{"formula": "F-terminated wurtzite ZnO(10-10) with 11.9 F/nm²", "case": "ligand transfer F* + BI3 → I* + BFI2, which hands I to a top Zn atom (originally bonded to 4 F and 1 O), 1.34 nm² supercell", "xc": "transition-state theory on r²SCAN+rVV10", "remark": "this method missed its lab check on barriers; a higher saddle may lie on the way; the products lie above the transition state; the surface is metastable, as it has a lower form", "log10 of the rate constant of crossing the barrier in s⁻¹ (from the adsorbed state, 150 °C)": 11.5, "log10 of the rate constant of crossing the barrier in s⁻¹ (from the adsorbed state, 250 °C)": 11.8, "log10 of the rate constant of crossing the barrier in s⁻¹ (from the adsorbed state, 350 °C)": 12.0}
{"formula": "bare InAs(110) surface", "case": "reaction Zn(C2H5)2(g) → ZnC2H5* + C2H5* (dissociative adsorption; ZnC2H5 goes to the As atom and C2H5 to the In atom) at two bonded surface atoms (bare In and bare As), 1.57 nm² supercell", "xc": "transition-state theory on HSE06-D3(BJ)//r²SCAN+rVV10", "remark": "r2SCAN+rVV10 missed its lab check on barriers", "log10 of the rate constant of crossing the barrier in s⁻¹ (from the adsorbed state, 400 °C)": 9.5, "log10 of the rate constant of crossing the barrier in s⁻¹ (from the adsorbed state, 550 °C)": 10.0, "log10 of the rate constant of crossing the barrier in s⁻¹ (from the adsorbed state, 700 °C)": 10.3}
{"formula": "Si0.5Ge0.5(100), with OH on each dimer's Si and H on its Ge, on alternate sides of the row", "case": "etch step (*Ge)(*GeH)(*Si)Si(OH) + H2O(g) + H2O(g) → (*Ge)(*Si)Si(OH)2 + *GeH2 + H2O(g) (H2O breaking the Si-Ge dimer bond, with a second H2O as the proton's relay), at the Si that starts bonded to O at 1.66, Si at 2.36, Ge at 2.40 and Ge at 2.46 Å, whose 2.46 Å bond breaks, 1.22 nm² cell", "xc": "transition-state theory on rev-vdW-DF2//r²SCAN+rVV10", "remark": "r2SCAN+rVV10 missed its lab check on barriers; a higher saddle may lie on the way; one random arrangement of the alloy", "log10 of the rate constant of crossing the barrier in s⁻¹ (from the adsorbed state, 25 °C)": -5.1, "log10 of the rate constant of crossing the barrier in s⁻¹ (from the adsorbed state, 250 °C)": 1.7}
{"formula": "adsorbate-free zinc-blende ZnS(110) surface", "case": "etch step *SH + *SH → *S + H2S(g) (H2S forming from SH and a neighbouring SH; once the site has reacted with 2 HBr), 1.22 nm² supercell", "xc": "transition-state theory on r²SCAN+rVV10", "remark": "not checked against measurements; the initial surface may have a lower form", "log10 of the rate constant of crossing the barrier in s⁻¹ (25 °C)": -6.6, "log10 of the rate constant of crossing the barrier in s⁻¹ (250 °C)": 1.9, "log10 of the rate constant of crossing the barrier in s⁻¹ (600 °C)": 6.5}
{"formula": "clean Si0.75Ge0.25(001)-(2×1), coherently strained to the Si lattice constant (−1.0%)", "case": "reaction Bi (adatom) + Si (top layer) → Bi (top layer) + Si (adatom) (an adatom's exchange into the top layer), 2.36 nm² supercell", "xc": "transition-state theory on r²SCAN+rVV10", "remark": "not checked against measurements; one random arrangement of the alloy", "log10 of the rate constant of crossing the barrier in s⁻¹ (400 °C)": 3.4, "log10 of the rate constant of crossing the barrier in s⁻¹ (600 °C)": 5.7, "log10 of the rate constant of crossing the barrier in s⁻¹ (800 °C)": 7.1, "log10 of the rate constant of crossing the barrier in s⁻¹ (1000 °C)": 8.0}
{"formula": "(010)-oriented β-Ga2O3 with a hydroxylated surface, 5.8 terminal and 5.8 bridge-bonded OH per nm²", "case": "reaction OH* + EtOH → OEt* + H2O (surface group's replacement), 1.37 nm² supercell", "xc": "transition-state theory on HSE06-D3(BJ)//r²SCAN+rVV10", "remark": "not checked against measurements; the barrier may be largely the molecule's release from another site; the products lie above the transition state", "log10 of the rate constant of crossing the barrier in s⁻¹ (from the adsorbed state, 300 °C)": 7.8, "log10 of the rate constant of crossing the barrier in s⁻¹ (from the adsorbed state, 400 °C)": 8.5}
{"formula": "α-cristobalite SiO2(101) surface with 4.9 single silanol groups/nm²", "case": "reaction O-SiI3* + NH3 → O-SiI2(NH2)* + HI (co-reactant's ligand exchange; following O-H* + SiI4 → O-SiI3* + HI; the grafted Si is bonded to one O of the surface), cell area 1.63 nm²", "xc": "transition-state theory on HSE06-D3(BJ)//r²SCAN+rVV10 with a CCSD(T) cluster correction", "remark": "r2SCAN+rVV10 missed its lab check on barriers", "log10 of the rate constant of crossing the barrier in s⁻¹ (from the adsorbed state, 300 °C)": 9.3, "log10 of the rate constant of crossing the barrier in s⁻¹ (from the adsorbed state, 400 °C)": 10.1}
{"formula": "clean GaAs(001)-c(4×4)β surface", "case": "reaction AsH2C(CH3)3(g) → AsHC(CH3)3* + H* (dissociative adsorption) at the two atoms of one dimer (bare As and bare As), middle dimer of the dimer group, 1.28 nm² slab cell", "xc": "transition-state theory on HSE06-D3(BJ)//r²SCAN+rVV10", "remark": "r2SCAN+rVV10 missed its lab check on barriers", "log10 of the rate constant of crossing the barrier in s⁻¹ (from the adsorbed state, 400 °C)": -0.1, "log10 of the rate constant of crossing the barrier in s⁻¹ (from the adsorbed state, 550 °C)": 2.3, "log10 of the rate constant of crossing the barrier in s⁻¹ (from the adsorbed state, 700 °C)": 3.9}
{"formula": "β-Si3N4(0001) with 6.0 OH and 6.0 NH per nm²", "case": "etch step (*N)2(*NH)Si(OH) + HF(g) + HF(g) → (*N)(*NH)SiF(OH) + *NH + HF(g) (HF breaking the Si-N back bond (to *N), with a second HF as the proton's relay), 1.50 nm² cell", "xc": "transition-state theory on RPBE//r²SCAN+rVV10", "remark": "r2SCAN+rVV10 missed its lab check on barriers; a higher saddle may lie on the way; the saddle may be that of another motion; the surface is metastable, as it has a lower form", "log10 of the rate constant of crossing the barrier in s⁻¹ (from the adsorbed state, 25 °C)": -10.2, "log10 of the rate constant of crossing the barrier in s⁻¹ (from the adsorbed state, 250 °C)": -0.5, "log10 of the rate constant of crossing the barrier in s⁻¹ (from the adsorbed state, 600 °C)": 4.6}
{"formula": "Si(100)-(2×1):H (one H per dimer atom)", "case": "reaction Si-H* + SiH3(NMe2) → Si-SiH3* + HNMe2 (ligand exchange on a hydrogen-ended surface), cell area 1.18 nm²", "xc": "transition-state theory on HSE06-D3(BJ)//r²SCAN+rVV10 with a ωB97M-V cluster correction", "remark": "not checked against measurements", "log10 of the rate constant of crossing the barrier in s⁻¹ (from the adsorbed state, 300 °C)": 1.7, "log10 of the rate constant of crossing the barrier in s⁻¹ (from the adsorbed state, 400 °C)": 3.2}
{"formula": "chlorinated α-Al2O3(0001) carrying 5.1 terminal Cl and 5.1 μ-OH groups per nm²", "case": "reaction O-H* + SiH2Cl2 → O-SiH2Cl* + HCl (first ligand exchange), cell area 1.37 nm²", "xc": "transition-state theory on rev-vdW-DF2//r²SCAN+rVV10", "remark": "r2SCAN+rVV10 missed its lab check on barriers", "log10 of the rate constant of crossing the barrier in s⁻¹ (from the adsorbed state, 300 °C)": -5.7, "log10 of the rate constant of crossing the barrier in s⁻¹ (from the adsorbed state, 400 °C)": -3.2}
{"formula": "otherwise clean GaN(10-10) with one Sc placed in the nearest top site of like kind that is not bonded to the site", "case": "reaction H* + H* → H2(g) (recombinative desorption) at two bonded surface atoms (Ga-H and N-H), 1.32 nm² supercell", "xc": "transition-state theory on r²SCAN+rVV10", "remark": "this method missed its lab check on barriers", "log10 of the rate constant of crossing the barrier in s⁻¹ (700 °C)": 1.4, "log10 of the rate constant of crossing the barrier in s⁻¹ (900 °C)": 3.5, "log10 of the rate constant of crossing the barrier in s⁻¹ (1100 °C)": 4.9}
{"formula": "hydroxylated monoclinic HfO2(-111), with 2.3 terminal OH and 2.3 bridging OH per nm²", "case": "reaction O-H* + SnBr4 → O-SnBr3* + HBr (first ligand exchange), cell area 1.31 nm²", "xc": "transition-state theory on HSE06-D3(BJ)//r²SCAN+rVV10", "remark": "r2SCAN+rVV10 missed its lab check on barriers; a lower path may exist; the products lie above the transition state", "log10 of the rate constant of crossing the barrier in s⁻¹ (from an intermediate, 100 °C)": -1.7, "log10 of the rate constant of crossing the barrier in s⁻¹ (from an intermediate, 200 °C)": 1.4, "log10 of the rate constant of crossing the barrier in s⁻¹ (from an intermediate, 300 °C)": 3.4, "log10 of the rate constant of crossing the barrier in s⁻¹ (from an intermediate, 400 °C)": 4.8}
{"formula": "clean Si(001)-2×1 with +1.5% in-plane biaxial strain", "case": "reaction Bi (second layer) + Si (top layer) → Bi (top layer) + Si (second layer) (direct exchange between the top two layers; the two bonded atoms swap places directly, with no adatom or vacancy to help), 2.44 nm² supercell", "xc": "transition-state theory on r²SCAN+rVV10", "remark": "not checked against measurements; a bare dimer is flat rather than buckled in some state; on this stretched face a flat dimer may be lower", "log10 of the rate constant of crossing the barrier in s⁻¹ (from an intermediate, 400 °C)": 6.7, "log10 of the rate constant of crossing the barrier in s⁻¹ (from an intermediate, 600 °C)": 8.1, "log10 of the rate constant of crossing the barrier in s⁻¹ (from an intermediate, 800 °C)": 9.0, "log10 of the rate constant of crossing the barrier in s⁻¹ (from an intermediate, 1000 °C)": 9.6}
{"formula": "clean Si(001)-2×1, strained by −3.0% in its plane", "case": "reaction Ga (second layer) + Si (top layer) → Ga (top layer) + Si (second layer) (direct exchange between the top two layers; the two bonded atoms swap places directly, with no adatom or vacancy to help), 2.22 nm² cell", "xc": "transition-state theory on RPBE//r²SCAN+rVV10", "remark": "not checked against measurements; the reference surface relaxed to a lower form", "log10 of the rate constant of crossing the barrier in s⁻¹ (400 °C)": 8.5, "log10 of the rate constant of crossing the barrier in s⁻¹ (600 °C)": 9.6, "log10 of the rate constant of crossing the barrier in s⁻¹ (800 °C)": 10.3, "log10 of the rate constant of crossing the barrier in s⁻¹ (1000 °C)": 10.8}
{"formula": "otherwise H-terminated C(111) diamond surface", "case": "reaction NH2* → NH* + H* (decomposition of an adsorbed fragment; the group's H moves to a surface C atom that is two bonds from its site) at two neighbouring top atoms (C-NH2 and bare C), cell area 0.88 nm²", "xc": "transition-state theory on HSE06-D3(BJ)//r²SCAN+rVV10", "remark": "r2SCAN+rVV10 missed its lab check on barriers", "log10 of the rate constant of crossing the barrier in s⁻¹ (700 °C)": 6.0, "log10 of the rate constant of crossing the barrier in s⁻¹ (900 °C)": 7.2, "log10 of the rate constant of crossing the barrier in s⁻¹ (1100 °C)": 8.1}
{"formula": "bare (10-10)-oriented GaN substrate", "case": "etch step *NH2 + *NH → *N + NH3(g) (NH3 forming from NH2 and a neighbouring NH; once the site has reacted with 3 HBr), cell area 0.99 nm²", "xc": "transition-state theory on RPBE//r²SCAN+rVV10", "remark": "not checked against measurements; the initial surface may have a lower form", "log10 of the rate constant of crossing the barrier in s⁻¹ (25 °C)": -33.5, "log10 of the rate constant of crossing the barrier in s⁻¹ (250 °C)": -13.1, "log10 of the rate constant of crossing the barrier in s⁻¹ (600 °C)": -2.2}
{"formula": "Ti(0001) bearing 0.8 terrace Br per nm²", "case": "etch step *Ti + *Br → TiBr(g) (the Ti is an adatom, and takes Br from the terrace), 1.19 nm² supercell", "xc": "transition-state theory on r²SCAN+rVV10", "remark": "not checked against measurements; r2SCAN+rVV10's magnetism here may be an artefact; the products lie above the transition state; the saddle may be that of another motion", "log10 of the rate constant of crossing the barrier in s⁻¹ (25 °C)": 9.5, "log10 of the rate constant of crossing the barrier in s⁻¹ (250 °C)": 10.7, "log10 of the rate constant of crossing the barrier in s⁻¹ (600 °C)": 11.3}
{"formula": "Re(0001) bearing 3.8 terrace F per nm²", "case": "etch step *ReF4 + *F → ReF5(g) (the Re is an adatom, and takes F from the terrace), 1.05 nm² supercell", "xc": "transition-state theory on RPBE//r²SCAN+rVV10", "remark": "not checked against measurements; the products lie above the transition state", "log10 of the rate constant of crossing the barrier in s⁻¹ (25 °C)": -7.7, "log10 of the rate constant of crossing the barrier in s⁻¹ (250 °C)": 0.7, "log10 of the rate constant of crossing the barrier in s⁻¹ (600 °C)": 5.2}
{"formula": "hydroxylated rutile SnO2(110), with 4.7 terminal OH and 4.7 bridging OH per nm²", "case": "reaction O-InCl2* + H2O → O-InCl(OH)* + HCl (co-reactant's ligand exchange; following O-H* + InCl3 → O-InCl2* + HCl; the grafted In is bonded to one O and one OH of the surface), 1.29 nm² cell", "xc": "transition-state theory on HSE06-D3(BJ)//r²SCAN+rVV10", "remark": "r2SCAN+rVV10 missed its lab check on barriers; sensitive to the slab's thickness; the products lie above the transition state", "log10 of the rate constant of crossing the barrier in s⁻¹ (from the adsorbed state, 400 °C)": 4.9}
{"formula": "amorphous Ta2O5 with 4.7 OH per nm²", "case": "reaction O-H* + AlCl3 → O-AlCl2* + HCl (first ligand exchange), 1.27 nm² cell", "xc": "transition-state theory on ωB97M-V//r²SCAN+rVV10", "remark": "r2SCAN+rVV10 missed its lab check on barriers; a higher saddle may lie on the way; one patch of a glass that a learned potential made; other bonds change too", "log10 of the rate constant of crossing the barrier in s⁻¹ (from the adsorbed state, 100 °C)": -2.4, "log10 of the rate constant of crossing the barrier in s⁻¹ (from the adsorbed state, 200 °C)": 0.8, "log10 of the rate constant of crossing the barrier in s⁻¹ (from the adsorbed state, 300 °C)": 3.0, "log10 of the rate constant of crossing the barrier in s⁻¹ (from the adsorbed state, 400 °C)": 4.5}
{"formula": "clean (110) surface of InP", "case": "reaction AsH2C(CH3)3(g) → AsHC(CH3)3* + H* (dissociative adsorption; AsHC(CH3)3 goes to the In atom and H to the P atom) at two top atoms that face each other across a trough (bare In and bare P), cell area 1.47 nm²", "xc": "transition-state theory on rev-vdW-DF2//r²SCAN+rVV10", "remark": "r2SCAN+rVV10 missed its lab check on barriers", "log10 of the rate constant of crossing the barrier in s⁻¹ (from the adsorbed state, 400 °C)": 10.5, "log10 of the rate constant of crossing the barrier in s⁻¹ (from the adsorbed state, 550 °C)": 10.9, "log10 of the rate constant of crossing the barrier in s⁻¹ (from the adsorbed state, 700 °C)": 11.2}
{"formula": "clean GaSb(110)", "case": "reaction AsH2C(CH3)3(g) → AsHC(CH3)3* + H* (dissociative adsorption; AsHC(CH3)3 goes to the Ga atom and H to the Sb atom) at two bonded surface atoms (bare Ga and bare Sb), 1.58 nm² cell", "xc": "transition-state theory on HSE06-D3(BJ)//r²SCAN+rVV10", "remark": "r2SCAN+rVV10 missed its lab check on barriers", "log10 of the rate constant of crossing the barrier in s⁻¹ (from the adsorbed state, 400 °C)": 3.4, "log10 of the rate constant of crossing the barrier in s⁻¹ (from the adsorbed state, 550 °C)": 5.1, "log10 of the rate constant of crossing the barrier in s⁻¹ (from the adsorbed state, 700 °C)": 6.4}
{"formula": "bare AlAs(110) surface", "case": "reaction Te (adatom) + As (top layer) → Te (top layer) + As (adatom) (an adatom's exchange into the top layer), 1.36 nm² supercell", "xc": "transition-state theory on RPBE//r²SCAN+rVV10", "remark": "not checked against measurements", "log10 of the rate constant of crossing the barrier in s⁻¹ (400 °C)": 6.7, "log10 of the rate constant of crossing the barrier in s⁻¹ (550 °C)": 7.8, "log10 of the rate constant of crossing the barrier in s⁻¹ (700 °C)": 8.5}
{"formula": "hydroxylated hexagonal La2O3(0001), with 10.0 OH per nm²", "case": "reaction O-ZrCl3* + H2O → O-ZrCl2(OH)* + HCl (co-reactant's ligand exchange; following O-H* + ZrCl4 → O-ZrCl3* + HCl; the grafted Zr is bonded to one O and two OH of the surface), 1.20 nm² cell", "xc": "transition-state theory on HSE06-D3(BJ)//r²SCAN+rVV10", "remark": "r2SCAN+rVV10 missed its lab check on barriers; the barrier may be largely the molecule's release from another site; the products lie above the transition state", "log10 of the rate constant of crossing the barrier in s⁻¹ (from the adsorbed state, 400 °C)": 6.2}
{"formula": "bare Pt(111)", "case": "reaction W(CO)6 → W(CO)5* + CO* (dissociative adsorption), 1.07 nm² cell", "xc": "transition-state theory on r²SCAN+rVV10", "remark": "this method missed its lab check on barriers; its electronic state is in doubt", "log10 of the rate constant of crossing the barrier in s⁻¹ (from the adsorbed state, 100 °C)": 11.8, "log10 of the rate constant of crossing the barrier in s⁻¹ (from the adsorbed state, 200 °C)": 12.0, "log10 of the rate constant of crossing the barrier in s⁻¹ (from the adsorbed state, 300 °C)": 12.1, "log10 of the rate constant of crossing the barrier in s⁻¹ (from the adsorbed state, 400 °C)": 12.2}
{"formula": "clean InN(000-1)-(2×2) surface with In adatoms", "case": "reaction N2H4(g) → N2H3* + H* (dissociative adsorption; N2H3 goes to the In adatom and H to the N rest atom) at an adatom and the nearest rest atom (bare In and bare N), 1.30 nm² supercell", "xc": "transition-state theory on RPBE//r²SCAN+rVV10", "remark": "r2SCAN+rVV10 missed its lab check on barriers", "log10 of the rate constant of crossing the barrier in s⁻¹ (from the adsorbed state, 400 °C)": 11.6, "log10 of the rate constant of crossing the barrier in s⁻¹ (from the adsorbed state, 550 °C)": 11.8, "log10 of the rate constant of crossing the barrier in s⁻¹ (from the adsorbed state, 700 °C)": 12.0}
{"formula": "Ge(110) surface with each topmost Ge atom bonded to one H atom", "case": "etch step (*Ge)(*GeH)Ge(OH)2 + H2O(g) + H2O(g) → (*GeH)Ge(OH)3 + *GeH + H2O(g) (H2O breaking the Ge-Ge back bond, with a second H2O as the proton's relay; once the site has reacted with 1 H2O), cell area 1.36 nm²", "xc": "transition-state theory on r²SCAN+rVV10", "remark": "this method missed its lab check on barriers", "log10 of the rate constant of crossing the barrier in s⁻¹ (from the adsorbed state, 25 °C)": -2.0, "log10 of the rate constant of crossing the barrier in s⁻¹ (from the adsorbed state, 250 °C)": 4.4, "log10 of the rate constant of crossing the barrier in s⁻¹ (from the adsorbed state, 600 °C)": 7.8}
{"formula": "otherwise uncovered (110) surface of AlAs", "case": "reaction PHC(CH3)3* → PH* + H* + CH2C(CH3)2(g) (β-hydride elimination; the group's β H atom goes to a surface As atom that is bonded to its site) at two bonded surface atoms (Al-PHC(CH3)3 and As-H), 1.36 nm² supercell", "xc": "transition-state theory on rev-vdW-DF2//r²SCAN+rVV10", "remark": "not checked against measurements; a lower path may exist", "log10 of the rate constant of crossing the barrier in s⁻¹ (400 °C)": -7.1, "log10 of the rate constant of crossing the barrier in s⁻¹ (550 °C)": -3.2, "log10 of the rate constant of crossing the barrier in s⁻¹ (700 °C)": -0.5}
{"formula": "hydroxylated anatase TiO2(001) with 4.7×10¹⁴ cm⁻² terminal OH groups", "case": "reaction O-Ti(OiPr)3* → O-TiH(OiPr)2* + Me2C=O (β-hydride elimination; following O-H* + Ti(OiPr)4 → O-Ti(OiPr)3* + iPrOH; the grafted Ti is bonded to one O and one OH of the surface), 1.28 nm² supercell", "xc": "transition-state theory on ωB97M-V//r²SCAN+rVV10", "remark": "not checked against measurements; the products lie above the transition state; the saddle may be that of another motion", "log10 of the rate constant of crossing the barrier in s⁻¹ (100 °C)": -13.3, "log10 of the rate constant of crossing the barrier in s⁻¹ (200 °C)": -7.7, "log10 of the rate constant of crossing the barrier in s⁻¹ (300 °C)": -4.1, "log10 of the rate constant of crossing the barrier in s⁻¹ (400 °C)": -1.5}
{"formula": "ZnF2(110)", "case": "ligand transfer F* + BBr3 → Br* + BFBr2, which hands Br to a top Zn atom (originally bonded to 5 F), 1.65 nm² cell", "xc": "transition-state theory on rev-vdW-DF2//r²SCAN+rVV10", "remark": "r2SCAN+rVV10 missed its lab check on barriers; a higher saddle may lie on the way; a lower path may exist; the products lie above the transition state", "log10 of the rate constant of crossing the barrier in s⁻¹ (from the adsorbed state, 150 °C)": 9.4, "log10 of the rate constant of crossing the barrier in s⁻¹ (from the adsorbed state, 250 °C)": 10.2, "log10 of the rate constant of crossing the barrier in s⁻¹ (from the adsorbed state, 350 °C)": 10.7}
{"formula": "Ru(10-10) bearing 4.4 terrace F per nm²", "case": "etch step *RuO + *F → RuOF(g) (the Ru is an adatom, and takes F from the terrace), 0.92 nm² supercell", "xc": "transition-state theory on rev-vdW-DF2//r²SCAN+rVV10", "remark": "not checked against measurements; its electronic state is in doubt; r2SCAN+rVV10's magnetism here may be an artefact; the products lie above the transition state; the saddle may be that of another motion", "log10 of the rate constant of crossing the barrier in s⁻¹ (25 °C)": 11.0, "log10 of the rate constant of crossing the barrier in s⁻¹ (250 °C)": 11.8, "log10 of the rate constant of crossing the barrier in s⁻¹ (600 °C)": 12.2}